c-BN, Co_B center, net magnetization 1 μB (q = +1), 2 μB (q = 0) by HISS (remark: such values missed their lab check) -> relaxation energy (charge +1, from the geometry of charge 0) 0.52 eV, Huang Rhys factor (charge +1, from the geometry of charge 0) 6.0, effective phonon energy (charge +1, along the +1/0 configuration coordinate) 73 meV, relaxation energy (charge 0, from the geometry of charge +1) 0.58 eV, Huang Rhys factor (charge 0, from the geometry of charge +1) 6.4, effective phonon energy (charge 0, along the +1/0 configuration coordinate) 79 meV
bare Rh(111), Cl atom (in Cl4W; bonded to W, and to Rh of the surface; one of 3 alike) of the adsorbed product of the step WCl5 → WCl4* + Cl*, coverage 1.01 per nm² by r2SCAN ΔSCF on r2SCAN+rVV10 geometries (remark: not checked against measurements; the product may have lower forms) -> core-level Cl 2p3/2 binding-energy shift (relative to Cl bonded to H in gaseous HCl, after adding the adsorbate-free surface's work function) -3.59 eV, initial-state part of the Cl 2p3/2 shift (relative to Cl bonded to H in gaseous HCl, after adding the adsorbate-free surface's work function) 0.85 eV, final-state (screening) part of the Cl 2p3/2 shift (relative to Cl bonded to H in gaseous HCl, after adding the adsorbate-free surface's work function) -4.44 eV
4H-SiC [P63mc], P on C's site next to interstitial O, 4H polytype, charge 0, spin 1/2, on the quasi-cubic site of C, about C1 symmetry, nucleus: Si with 4 C at 1.88 to 1.90 Å, 2.69 Å from the atom with the most spin by PBEsol on HSE06 geometries (remark: this charge is never the stable one; probably depends on the cell's size; sensitive to the k-mesh; rough, as it's sensitive to the k-mesh; the isotropic part lacks core polarization) -> isotropic ²⁹Si hyperfine coupling a -31.3 MHz, axial ²⁹Si hyperfine coupling b (A∥ = a + 2b) -1.22 MHz
HfZrO4 [Pc], (Ta_Hf + F_O) complex, polar orthorhombic phase, Hf and Zr in alternate (001) planes, charge -1, spin 1/2, on the O site with 2 Hf and 2 Zr at a mean 2.19 Å, about C1 symmetry, nucleus: Zr with 6 O at 1.99 to 2.29 Å and 1 F at 2.33 Å, 3.88 Å from the atom with the most spin by PBEsol on HSE06 geometries (remark: hardly checked against measurements for such a metal; this charge is never the stable one; the isotropic part lacks core polarization) -> axial ⁹¹Zr hyperfine coupling b (A∥ = a + 2b) -1.03 MHz